1. single Rh atom adsorbed on clean AlN(10-10), unreacted with the surface: r2SCAN+rVV10 (remark: this method missed its lab check) binding energy against the free atom (positive if bound) 3.37 eV
2. Co/Ta(110) (single adatom), unreacted with the surface: r2SCAN+rVV10 (remark: this method missed its lab check) binding energy against the free atom (positive if bound) 4.65 eV
3. a single Al adatom on monolayer h-BN, unreacted with the surface: PBEsol (remark: the same calculation in r2SCAN+rVV10 missed its lab check) binding energy against the free atom (positive if bound) 0.36 eV
4. a single Ni adatom on a free monolayer of MoS2, with one top S in 16 missing, unreacted with the surface: rev-vdW-DF2 (remark: the same calculation in r2SCAN+rVV10 missed its lab check; the program warned about an electronic state) binding energy against the free atom (positive if bound) 4.41 eV
5. Nb/Cu(111) (single adatom), unreacted with the surface: r2SCAN+rVV10 (remark: this method missed its lab check) binding energy against the free atom (positive if bound) 3.43 eV
6. a single Au adatom on bare TiN(100), unreacted with the surface: r2SCAN+rVV10 (remark: this method missed its lab check; the program warned about an electronic state) binding energy against the free atom (positive if bound) 2.83 eV
7. a single Ta adatom on bare GaN(10-10), unreacted with the surface: rev-vdW-DF2 (remark: the same calculation in r2SCAN+rVV10 missed its lab check) binding energy against the free atom (positive if bound) 6.28 eV
8. single Sb adatom on Si(111), with one CH3 on each top Si atom, unreacted with the surface: HSE06+D3(BJ)//r2SCAN+rVV10 (remark: the same calculation in r2SCAN+rVV10 missed its lab check) binding energy against the free atom (positive if bound) 0.21 eV
9. one Ti adatom on pristine θ-TaN(0001) with Ta termination, unreacted with the surface: r2SCAN+rVV10 (remark: this method missed its lab check; the program warned about an electronic state; the slab's magnetism may be an artefact) binding energy against the free atom (positive if bound) 5.23 eV
10. single Pt adatom on 4H-SiC(0001), with one H on each top Si atom, including any reaction with the surface: HSE06+D3(BJ)//r2SCAN+rVV10 (remark: the same calculation in r2SCAN+rVV10 missed its lab check; it reacts with the surface, and a lower structure may well be missing) binding energy against the free atom (positive if bound) 4.08 eV
11. a single Ta adatom on bare Ge(100), with buckled dimers (p(2×2)), including any reaction with the surface: PBEsol (remark: the same calculation in r2SCAN+rVV10 missed its lab check; may include a change of the surface itself; it reacts with the surface, and a lower structure may well be missing) binding energy against the free atom (positive if bound) 7.31 eV
12. a single Cu adatom on Ru(0001), unreacted with the surface: PBEsol (remark: the same calculation in r2SCAN+rVV10 missed its lab check) binding energy against the free atom (positive if bound) 3.62 eV
13. single Rh adatom on monolayer WS2, unreacted with the surface: PBEsol (remark: the same calculation in r2SCAN+rVV10 missed its lab check) binding energy against the free atom (positive if bound) 3.57 eV
14. single Cu adatom on chlorinated monoclinic HfO2(-111), with 2.3 terminal Cl and 6.9 bridging Cl per nm², including any reaction with the surface: rev-vdW-DF2 (remark: the same calculation in r2SCAN+rVV10 missed its lab check; it reacts with the surface, and a lower structure may well be missing) binding energy against the free atom (positive if bound) 1.69 eV
15. Pt/α-Al2O3(0001) (single adatom, clean surface), unreacted with the surface: PBEsol (remark: the same calculation in r2SCAN+rVV10 missed its lab check; the program warned about an electronic state) binding energy against the free atom (positive if bound) 2.54 eV
16. single Ru atom adsorbed on clean TaC(100), unreacted with the surface: PBEsol (remark: the same calculation in r2SCAN+rVV10 missed its lab check) binding energy against the free atom (positive if bound) 5.66 eV
17. single Mo adatom on bare rutile TiO2(110), unreacted with the surface: r2SCAN+rVV10 (remark: this method missed its lab check; depends on the slab's thickness) binding energy against the free atom (positive if bound) 2.43 eV
18. Ta/Ti(0001) (single adatom), unreacted with the surface: RPBE (remark: the same calculation in r2SCAN+rVV10 missed its lab check; the slab's magnetism may be an artefact) binding energy against the free atom (positive if bound) 5.52 eV
19. single Sn adatom on monolayer WSe2, unreacted with the surface: PBEsol (remark: the same calculation in r2SCAN+rVV10 missed its lab check; the program warned about an electronic state) binding energy against the free atom (positive if bound) 0.99 eV
20. single Pt atom adsorbed on clean GaAs(110), including any reaction with the surface: PBEsol (remark: the same calculation in r2SCAN+rVV10 missed its lab check; it reacts with the surface, and a lower structure may well be missing; the program warned about an electronic state) binding energy against the free atom (positive if bound) 5.63 eV
21. single Ir adatom on α-cristobalite SiO2(101) with 4.9 Si-H per nm², including any reaction with the surface: rev-vdW-DF2 (remark: the same calculation in r2SCAN+rVV10 missed its lab check; may include a change of the surface itself; it reacts with the surface, and a lower structure may well be missing) binding energy against the free atom (positive if bound) 3.56 eV
22. Rh/Ir(111) (single adatom), unreacted with the surface: PBEsol (remark: the same calculation in r2SCAN+rVV10 missed its lab check) binding energy against the free atom (positive if bound) 5.27 eV
23. Pd/W(110) (single adatom), unreacted with the surface: RPBE (remark: the same calculation in r2SCAN+rVV10 missed its lab check) binding energy against the free atom (positive if bound) 3.97 eV
24. single Co adatom on Si0.5Ge0.5(100)-(2×1), with one H on each dimer atom, including any reaction with the surface: HSE06+D3(BJ)//r2SCAN+rVV10 (remark: the same calculation in r2SCAN+rVV10 missed its lab check; an atom lies within the surface; it reacts with the surface, and a lower structure may well be missing) binding energy against the free atom (positive if bound) 2.30 eV